DFT-r2SCAN run on InGaZnO4 (amorphous, low density, 5.53 g/cm³), O atom (bonded to 1 In and 2 Zn; 3.01 Å from the defect) at interstitial H (charge -1; as H on metal; nearest metals Zn at 1.6 Å, In at 2.0 Å, Zn at 3.2 Å, Zn at 3.3 Å and In at 3.7 Å) (remark: such values missed their lab check; a learned potential made the glass; usually not the lowest form at this charge) finished: ¹⁷O quadrupolar coupling constant C_Q = 3.55 MHz, quadrupole asymmetry parameter η = 0.78
HSE06 on r2SCAN geometries run on In-Ga-Zn oxide (amorphous, 3:1:2 metal atomic ratio), O atom (bonded to 2 In, 1 Ga and 1 Zn at 1.84 to 2.60 Å), non-defective cell, melt-quench realization 4 (remark: such values missed their lab check; a learned potential made the glass) finished: ¹⁷O quadrupolar coupling constant C_Q = 4.36 MHz
r2SCAN with semicore states run on non-crystalline In-Zn oxide of metal composition In:Zn = 1:3, O atom (bonded to 4 Zn at 1.92 to 2.15 Å), non-defective cell, melt-quench realization 3 (remark: such values missed their lab check; a learned potential made the glass) finished: ¹⁷O quadrupolar coupling constant C_Q = 3.24 MHz
LAK on r2SCAN geometries run on In-Ga-Zn oxide (amorphous, 1:1:2 metal atomic ratio), O atom (bonded to 4 Zn; 3.32 Å from the defect) at an O vacancy holding one H (charge +1; as H on metal; the missing O was bonded to 1 Ga and 2 Zn; nearest metals Zn at 1.7 Å, Zn at 1.8 Å, Ga at 2.6 Å, Zn at 3.1 Å and Ga at 3.2 Å) (remark: such values missed their lab check; a learned potential made the glass) finished: ¹⁷O quadrupolar coupling constant C_Q = -1.40 MHz
HSE06 on r2SCAN geometries run on non-crystalline In-Zn oxide of metal composition In:Zn = 1:1, O atom (bonded to 3 In and 1 Zn; to 2 In and 1 Zn without the defect; 3.59 Å from the defect) at an O vacancy (charge 0; the missing O was bonded to 3 In and 1 Zn; nearest metals In at 2.0 Å, In at 2.4 Å, Zn at 2.6 Å, In at 2.8 Å and Zn at 3.4 Å) (remark: such values missed their lab check; a learned potential made the glass) finished: ¹⁷O quadrupolar coupling constant C_Q = 3.53 MHz
HSE06 on r2SCAN geometries run on amorphous In-Ga-Zn oxide (In:Ga:Zn = 1:3:6), O atom (bonded to 3 Ga; 2.87 Å from the defect) at an O vacancy holding two H (charge 0; as two H on metals; the missing O was bonded to 1 Ga and 3 Zn; nearest metals Ga at 1.9 Å, Zn at 2.0 Å, Zn at 2.0 Å, Zn at 2.3 Å and Ga at 3.4 Å) (remark: such values missed their lab check; a learned potential made the glass) finished: ¹⁷O quadrupolar coupling constant C_Q = 6.20 MHz
LAK on r2SCAN geometries run on amorphous In-Ga-Zn oxide (In:Ga:Zn = 2:2:1), O atom (bonded to 2 In and 1 Ga at 1.89 to 2.12 Å), defect-free, quenched sample 5 (remark: such values missed their lab check; a learned potential made the glass) finished: ¹⁷O quadrupolar coupling constant C_Q = 4.42 MHz
LAK on r2SCAN geometries run on amorphous form of In2O3, O atom (bonded to 4 In; 3.40 Å from the defect) at interstitial H (charge -1; as a hydroxyl; nearest metals In at 2.6 Å, In at 2.6 Å, In at 2.8 Å, In at 2.9 Å and In at 3.0 Å) (remark: such values missed their lab check; a learned potential made the glass; it may ionize in a larger cell; metals trap two of the electrons, and in HSE06 such forms are almost never as stable as charge +1; includes a lasting rearrangement of the glass) finished: ¹⁷O quadrupolar coupling constant C_Q = 2.56 MHz